Crystal & Symmetry & System & Theory & Remark & Result \\
\hline
clean TiN(100) & - & surface Ti atom (bonded to 5 N, and to Cl of the adsorbate; level with the adsorbate-free surface's top heavy atom) beside reacted SiMe3Cl (split into C3H9Si (on N and Ti) and Cl (on Ti)), coverage 0.86 × 10¹⁴ cm⁻² & r2SCAN ΔSCF on r2SCAN+rVV10 geometries & its lab check passed, but had no case like this; other products may be lower & titanium 2p3/2 core-electron binding energy shift (ΔCEBE) from the same level in the substrate 0.42 eV; Ti 2p3/2 core-level shift excluding final-state screening, relative to the same line of the substrate 0.51 eV; ΔBE_final(Ti 2p3/2) vs. substrate peak -0.09 eV \\
unsupported (010) nanosheet comprising 6 cationic layers of orthorhombic Pca21-ZrO2 & - & clean slab at +3% equibiaxial strain, polar axis along [001] & r2SCAN+rVV10 & not checked against measurements; it may have no barrier to the lower form; only metastable & surface stress σs parallel to the 5.24 Å side of the cell (+ tensile, − compressive) -2.53 N/m; surface stress perpendicular to the 5.24 Å cell edge (tensile positive) 1.66 N/m; surface shear stress magnitude along the 5.24 Å cell vector 0.01 N/m \\
the Ta vacancy on Si/Ta-terminated CuAl2-type Ta2Si(110) & - & ideal cut, lowest-energy termination & r2SCAN meta-GGA & not checked against measurements; this ideal face wouldn't be stable in equilibrium & Vineyard prefactor for hopping along [001] 33 THz; ν_imag at the saddle point (magnitude), along [001] 1.6 THz \\
Al2MgO4 spinel & Fd-3m & interstitial Mo & r2SCAN meta-GGA & this charge state isn't settled & minimum Mo–O interatomic distance in charge state +6 1.83 Å; minimum Mo–O interatomic distance in charge state +5 1.83 Å; minimum Mo–O interatomic distance in charge state +4 2.00 Å; minimum Mo–O interatomic distance in charge state +3 2.04 Å; minimum Mo–O interatomic distance in charge state +2 2.11 Å; minimum Mo–O interatomic distance in charge state +1 2.16 Å \\